Computed values

TiMo₃S₇Se (space group Pm), S-site Cl (site 6 of 7), sublattice concentration 1/28
functional: GFN1-xTB (tight binding)
electronic density of states near the Fermi level (within about 0.4 eV): 0.447 states/eV per atom